Simulation summary

Within vdW-DF-cx, the (100) surface plane of zirconium iridium arsenide ZrIrAs (Imm2, no. 44) (film thickness 4.1 Å) is found to have a density of states within about 0.2 eV of the Fermi energy of 0.797 states/eV per atom.
Within WC, the (110) surface plane of La-Sc-Pd compound LaScPd$_{2}$ (P4/mmm, no. 123) (film thickness 11.9 Å) is found to have a density of states within about 0.2 eV of the Fermi energy of 0.914 states/eV per atom.
the Sr-Ca-Ag compound SrCaAg (C2/m, no. 12) was studied in TM, where its density of states within about 0.2 eV of the Fermi energy equals 0.764 states/eV per atom.
The (11-20) surface plane of Sr-Ni-Al compound SrNiAl$_{2}$ (R3m, no. 160) (film thickness 6.3 Å) was studied in r2SCAN, where its density of states within about 0.2 eV of the Fermi energy equals 0.728 states/eV per atom.
Within TASK, the (100) surface plane of La-Au-Ga compound La$_{2}$Au$_{2}$Ga (P4/mbm, no. 127) (film thickness 3.9 Å) is found to have a density of states within about 0.2 eV of the Fermi energy of 0.759 states/eV per atom.
Within r2SCAN+D3(BJ), the (110) surface plane of calcium aluminum silicide CaAlSi (I4$_{1}$md, no. 109) (film thickness 13.4 Å) is found to have a density of states within about 0.2 eV of the Fermi energy of 0.344 states/eV per atom.
Within r2SCAN, the manganese aluminum oxide Mn$_{2}$AlO$_{6}$ (P-31m, no. 162) is found to have a density of states within about 0.2 eV of the Fermi energy of 0.537 states/eV per atom, a spin polarisation near the Fermi level of 99.95 % and a maximum local spin moment of 2.453 Bohr magnetons.
Within r2SCAN, the (11-20) surface plane of Ba-La-Co compound BaLa$_{2}$Co (R-3m, no. 166) (film thickness 4.0 Å) is found to have a density of states within about 0.2 eV of the Fermi energy of 1.340 states/eV per atom.
The (10-10) surface plane of V-Ir-Ga compound VIrGa (P-62m, no. 189) (film thickness 6.2 Å) was studied in PBEsol, where its density of states within about 0.2 eV of the Fermi energy equals 1.064 states/eV per atom, its spin polarisation near the Fermi level equals 17.16 % and its maximum local spin moment equals 1.326 Bohr magnetons.
Within HSE06, the Ca-Ir-Ga compound CaIrGa$_{3}$ (I4mm, no. 107) is found to have a density of states within about 0.2 eV of the Fermi energy of 0.405 states/eV per atom.
The (010) surface plane of titanium ruthenium phosphide TiRu$_{3}$P$_{2}$ (Pmc2$_{1}$, no. 26) (film thickness 13.6 Å) was studied in r2SCAN+D3(BJ)-ATM, where its density of states within about 0.2 eV of the Fermi energy equals 0.432 states/eV per atom.
Within r2SCAN, the Y-Co-Al-Sn compound Y$_{3}$CoAl$_{3}$Sn$_{2}$ (P-62m, no. 189) is found to have a density of states within about 0.2 eV of the Fermi energy of 0.329 states/eV per atom.
Within BEEF-vdW, the (110) surface plane of double perovskite Ba$_{2}$YMoO$_{6}$ (film thickness 8.8 Å) is found to have a density of states within about 0.2 eV of the Fermi energy of 0.534 states/eV per atom.
Within PBEsol, the (110) surface plane of Ti-Ru compound Ti$_{5}$Ru$_{3}$ (P4/mmm, no. 123) (film thickness 6.5 Å) is found to have a density of states within about 0.2 eV of the Fermi energy of 0.869 states/eV per atom.
The (110) surface plane of Ir-Zn compound Ir$_{4}$Zn$_{5}$ (I4/mmm, no. 139) (film thickness 5.6 Å) was studied in HSEsol, where its density of states within about 0.2 eV of the Fermi energy equals 0.536 states/eV per atom.
Within SCAN+rVV10, a (010) slab of La-Ni-Zn compound LaNi$_{2}$Zn$_{5}$ (film thickness ~7 Å, plane indexed on the ordered lattice) is found to have a density of states within about 0.2 eV of the Fermi energy of 0.504 states/eV per atom.
The (11-20) surface plane of hafnium niobium indium carbide HfNbInC (P-3m1, no. 164) (film thickness 8.1 Å) was studied in HSE12s, where its density of states within about 0.2 eV of the Fermi energy equals 0.540 states/eV per atom.
Within PBEsol, a (11-20) slab of calcium germanide CaGe$_{2}$ (thickness ~10 Å, Ba replacing the outermost Ca atoms) is found to have a density of states within about 0.2 eV of the Fermi energy of 0.437 states/eV per atom.
A (110) slab of Ti-Ni-Cu-Al compound TiNiCuAl (thickness ~8 Å, Pt replacing the outermost Al atoms) was studied in PBEsol, where its density of states within about 0.2 eV of the Fermi energy equals 0.866 states/eV per atom.
Within PBEsol, the tantalum ruthenium silicide TaRu$_{5}$Si$_{4}$ (P4/mmm, no. 123) (remark: doubtful) is found to have a density of states within about 0.2 eV of the Fermi energy of 0.333 states/eV per atom.
the ruthenium cobalt gallium germanide RuCoGaGe (F-43m, no. 216) was studied in LDA, where its density of states within about 0.2 eV of the Fermi energy equals 0.468 states/eV per atom and its ⟨v$_{F}$⟩ equals 2.703 10⁵ m/s.
Mg3La2Zn3 (R3m) was studied in PBEsol, where its density of states within about 0.2 eV of the Fermi energy equals 0.489 states/eV per atom, its G$_{Hill}$ equals 30.96 GPa, its modulus of elasticity (Hill average) equals 77.64 GPa, its second-order elastic constant C$_{11}$ equals 96.06 GPa, its second-order elastic constant C$_{12}$ equals 35.51 GPa and its second-order elastic constant C$_{13}$ equals 26.56 GPa.
Within PBEsol, the (11-20) surface plane of Ni-Ag-In-Bi compound Ni$_{2}$Ag$_{2}$In$_{5}$Bi (P3m1, no. 156) (film thickness 9.0 Å) is found to have a density of states within about 0.2 eV of the Fermi energy of 0.449 states/eV per atom.
The (001) surface of Ti2AlO5 (Cmcm) (14.5 Å film) was studied in BLYP+U, where its density of states within about 0.2 eV of the Fermi energy equals 0.511 states/eV per atom.
The (11-20) surface plane of ordered Hf$_{0.75}$Ti$_{0.25}$As (P3m1, no. 156) (film thickness 9.3 Å) was studied in PBEsol, where its density of states within about 0.2 eV of the Fermi energy equals 0.589 states/eV per atom.
Within r2SCAN, the (10-10) surface plane of Hf-Co-Au compound Hf$_{3}$Co$_{2}$Au$_{3}$ (P-62m, no. 189) (film thickness 6.0 Å) is found to have a density of states within about 0.2 eV of the Fermi energy of 0.607 states/eV per atom.
Within r2SCAN, the (100) surface plane of yttrium scandium germanide Y$_{2}$ScGe$_{2}$ (P4/mbm, no. 127) (film thickness 14.5 Å) is found to have a density of states within about 0.2 eV of the Fermi energy of 0.726 states/eV per atom.
Within r2SCAN+SOC, the (11-20) surface plane of Ba-La-Au-Sn compound BaLaAu$_{2}$Sn$_{2}$ (P-3m1, no. 164) (film thickness 9.6 Å) is found to have a density of states within about 0.2 eV of the Fermi energy of 0.419 states/eV per atom.
Within PBEsol+SOC, the Mn-Fe-Ni-Ga compound MnFeNiGa (F-43m, no. 216) is found to have a density of states within about 0.2 eV of the Fermi energy of 0.615 states/eV per atom, a maximum local spin moment of 2.733 Bohr magnetons and a magnitude of the largest atomic orbital magnetic moment of 0.021 Bohr magnetons.
The (110) surface plane of Mg-Pd-In compound Mg$_{3}$Pd$_{2}$In (P4/mmm, no. 123) (film thickness 6.6 Å) was studied in vdW-DF3-opt1, where its density of states within about 0.2 eV of the Fermi energy equals 0.299 states/eV per atom.
The (110) surface of PtNi5 (P4/mmm) (3.6 Å film) was studied in r2SCAN, where its density of states within about 0.2 eV of the Fermi energy equals 1.288 states/eV per atom, its spin polarisation near the Fermi level equals -74.83 % and its maximum local spin moment equals 0.925 Bohr magnetons.
Within r2SCAN, the (11-20) surface plane of tantalum niobium carbide TaNb$_{2}$C$_{2}$ (R-3m, no. 166) (film thickness 6.3 Å) is found to have a density of states within about 0.2 eV of the Fermi energy of 0.674 states/eV per atom.